First-principles data

We ran PBEsol ΔSCF on r²SCAN+rVV10 geometries on a Ni atom (bonded to 8 C) of intact adsorbed NiCp2 on bare, unpassivated NiSi(010) (space group No. 62, Pnma setting, b shortest) (coverage 0.89 per nm²) (remark: its lab check passed, but had no case like this; the thin slab distorts; the surface is metastable, as it has a lower form; partly dissociated, with a bond stretched by over 18%; its calibration, in a metal, may not carry over; a charge-transfer final state, so the main line may lie higher; less sure for a transition metal in a compound) and found that its core-level Ni 2p3/2 binding energy (from the Fermi level, calibrated to one measured line) is 853.21 eV.
When a surface Ni atom (bonded to H, 6 Al and 4 Ni, and to Ge of the adsorbate; level with the adsorbate-free surface's top heavy atom; one of 2 alike) beside reacted GeH4 (split into GeH3 (on Ni) and H (on Ni)) on bare NiAl(110) surface (coverage 1.08 per nm²) is calculated with r²SCAN ΔSCF on r²SCAN+rVV10 geometries (remark: its lab check passed, but had no case like this; other products may be lower), the core-level Ni 2p3/2 binding energy (from the Fermi level, calibrated to one measured line) is 853.02 eV, the core-level Ni 2p3/2 binding-energy shift (relative to the substrate's own line) is 0.15 eV, the initial-state part of the Ni 2p3/2 shift (relative to the substrate's own line) is 0.16 eV and the final-state (screening) part of the Ni 2p3/2 shift (relative to the substrate's own line) is -0.01 eV.